DFT results

RPBE//rev-vdW-DF2 run on Ru(tmm)(CO) adsorbed on Al-terminated RuAl(100), tmm: trimethylenemethane (remark: the same calculation in rev-vdW-DF2 missed its lab check) finished: formation energy w.r.t. Ru(s) + CH4(g) + H2O(g) + H2(g) = 5.71 eV
transition-state theory on r2SCAN+rVV10 run on amorphous HfO2 with 6.7 OH per nm², HfI4 adsorbed on a full inhibitor layer of bis(dimethylamino)dimethylsilane (bound by SiMe2(NMe2)2 + H* → SiC4H12N* + C2H7N; 1.7 per nm²), 1.19 nm² cell (remark: not checked against measurements; one patch of a glass that a learned potential made; with estimated vibrations) finished: Arrhenius E_des for intact molecular desorption at 250 °C = 0.50 eV, log10 of the prefactor of molecular desorption in s⁻¹ at 250 °C = 17.8, lg(k_des/s⁻¹), molecular desorption, T = 150 °C = 11.8, lg(k_des/s⁻¹), molecular desorption, T = 250 °C = 13.0
spin-polarized r2SCAN+rVV10 on geometries relaxed without spin run on wurtzite-phase AlN(0001) capacitor with VO2-terminated SrVO3(001) top and bottom electrodes shorted together, cubic-phase perovskite SrVO3 strained onto a film of 8 cation planes, atomically abrupt contacts, single-domain state (remark: the same calculation in HSE06 missed its lab check; an electrode reconstructed; sensitive to spin) finished: electron barrier Φe at the interface with negative bound polarization charge = 3.64 eV, electron barrier Φe at the interface with positive bound polarization charge = 2.05 eV, p-type SBH (polarization away from the interface) = 1.24 eV, φBp at the interface where P points from the film into the electrode = 2.83 eV
HSE06 on r2SCAN+rVV10 geometries run on T-phase (P42/nmc) Hf0.5Zr0.5O2 (101) film with 2 layers of metal ions and vacuum on both sides, indexed on a 3.6 × 3.6 × 5.2 Å cell, Hf and Zr in alternate planes, in-plane lattice relaxed, with areas as cut, bare (remark: not checked against measurements) finished: total energy of the corresponding bulk phase relative to the bulk m-phase (P21/c) = 124.8 meV per cation
r2SCAN+rVV10 run on w-GaN:B with B at 4.17% of cation sites, (0001)-oriented film at -2% biaxial strain, single Ga46B2N48 special quasirandom structure, monodomain (remark: not checked against measurements) finished: stiffness coefficient C11 = 411 GPa, stiffness coefficient C12 = 170 GPa, stiffness coefficient C13 = 110 GPa, stiffness coefficient C33 = 457 GPa, stiffness coefficient C44 = 97 GPa
PBEsol run on Ru5/Ag(111), lowest-energy structure found, unreacted with the surface (remark: the same calculation in r2SCAN+rVV10 missed its lab check; its magnetic state differs between methods) finished: per-atom dissociation energy of the supported cluster into isolated adatoms = 2.26 eV, ΔE for detaching one adatom to infinite separation on the surface = 2.73 eV, formation energy per atom relative to the bulk metal = 2.47 eV, binding energy per atom relative to free atoms (positive = bound) = 5.30 eV, binding energy relative to separate adsorbed clusters of 3 and 2 atoms (positive if bound) = 3.57 eV
r2SCAN+rVV10//rev-vdW-DF2 run on reaction Ru(Me-amd)2(CO)2* → Ru(Me-amd)(CO)2* + Me-amd* on Ru(0001) precovered with 10.1 H per nm², 1.59 nm² cell, Me-amd: N,N'-dimethylacetamidinate (remark: the same calculation in rev-vdW-DF2 missed its lab check on clean surfaces' barriers; the search may have missed a lower arrangement of the layer; DFT didn't follow the whole path) finished: Ea from the adsorbed reactant = 0.30 eV, transition-state energy relative to the gas-phase reactant = -3.31 eV
r2SCAN run on a Ge dangling bond (backed by two Si and one Ge) near the interface of SiO2 on relaxed Si0.25Ge0.75(001), 1.4 Å into the Si0.25Ge0.75 from interface 1 (remark: one site in one model; one charge is only metastable; the same calculation in HSE06 failed its lab check on Si and SiC) finished: ε(+1/0) − E_VBM, Si0.25Ge0.75 = -0.28 eV
rev-vdW-DF2//r2SCAN+rVV10 run on amorphous SiO2 with 4.1 OH per 100 Å² of surface, HfCl4 adsorbed on a full inhibitor layer of 1,3-dimethylimidazol-2-ylidene (bound by IMe + H* → C5H9N2*; 0.7 per nm²), supercell area of 1.45 nm² (remark: not checked against measurements; includes a rearrangement of the surface; one patch of a glass that a learned potential made; the slab has a lower form) finished: molecular adsorption energy (negative if bound) = -1.97 eV
r2SCAN+rVV10 on rescaled r2SCAN geometries run on Ni3Al (No. 221), F in an interstitial position, most stable position, F coordination: 1 Al + 3 Ni, F source: F2(g) (remark: not checked against measurements; run without spin, though r2SCAN would give the crystal moments) finished: solution energy without ZPE correction = 0.73 eV, solution energy including r2SCAN zero-point energy = 0.78 eV
LAK on r2SCAN geometries run on amorphous InGaZnO_x (In/Ga/Zn molar ratio 2/2/1), In atom (bonded to 7 O; to 6 O without the defect; 2.81 Å from the defect) at interstitial H (charge -1; as a hydroxyl; nearest metals Zn at 2.4 Å, In at 2.7 Å, In at 2.8 Å, Ga at 2.9 Å and In at 3.1 Å) (remark: such values missed their lab check, which had only other elements; a learned potential made the glass; metals trap two of the electrons, and in HSE06 such forms are almost never as stable as charge +1) finished: ¹¹⁵In C_Q = 157 MHz
ωB97M-V//r2SCAN+rVV10 run on a-Si3N4 with 4.3 NH2/nm² and 4.3 NH/nm², reaction N-H* + HfCl4 → N-HfCl3* + HCl at a full inhibitor layer of butylamine (bound by BuNH2 → C4H11N*; 1.7 per nm²), less one molecule per cell,, supercell area of 1.16 nm² (remark: not checked against measurements; from a constrained structure, not a true saddle; its edge-sharing tetrahedra may be unusually reactive; one patch of a glass that a learned potential made; the products lie above the transition state; the slab has a lower form) finished: energy of the transition state with respect to the separated reactants = -1.78 eV, transition-state energy difference between the inhibited and uninhibited surfaces (inhibited − uninhibited, each at its best site) = -0.46 eV